With r2SCAN+SOC, we obtain for Au substituting for Mg in MgScZnIn (F-43m) (1 in 8) a near-Fermi-level density of states (DOS, window half-width ≈ 0.4 eV) of 0.347 states/eV per atom.
With LDA, we obtain for Ba3Rh3CuIr2Sn6 (F222) a near-Fermi-level density of states (DOS, window half-width ≈ 0.4 eV) of 0.547 states/eV per atom.
Calculations on BaMoO3 (R-3m) with PBEsol yield a near-Fermi-level density of states (DOS, window half-width ≈ 0.4 eV) of 0.390 states/eV per atom.
With HSE06, we obtain for Au5GaSn4 (P1) a near-Fermi-level density of states (DOS, window half-width ≈ 0.4 eV) of 0.344 states/eV per atom.
With mBEEF, we obtain for P substituting for Te (site 3 of 3) in SnPt3S5Te3 (P1) (1 in 6) a near-Fermi-level density of states (DOS, window half-width ≈ 0.4 eV) of 0.242 states/eV per atom.
Calculations on a Nb_Al center in Al (aluminium) (Immm) (sublattice concentration 1/48) with PBEsol yield a near-Fermi-level density of states (DOS, window half-width ≈ 0.4 eV) of 0.430 states/eV per atom.
Calculations on a Zn_Si center in Ir3Si (I4/mcm) (sublattice concentration 1/8) with PBEsol yield a near-Fermi-level density of states (DOS, window half-width ≈ 0.4 eV) of 0.676 states/eV per atom.
Calculations on Nb2Rh2In (I4/mmm) with PBEsol (remark: doubtful: the average over energy may be far from the value at the Fermi level itself, and can even change the other way) yield a near-Fermi-level density of states (DOS, window half-width ≈ 0.4 eV) of 0.808 states/eV per atom.